DFT results

A neutral Mn vacancy (next to 8 Ti) in Ti2NbMn3 (P4/mmm) (24-atom cell, from the pure elements) was studied in MACE-MPA-0 (machine-learned potential), where its energy of formation equals 1.98 eV. Within r2SCAN, a neutral V vacancy in V2RhC (P63/mmc) (32-atom cell) is found to have an average outward displacement of the defect's nearest neighbors of 0.002 angstrom and a maximum host-atom displacement of 0.086 angstrom.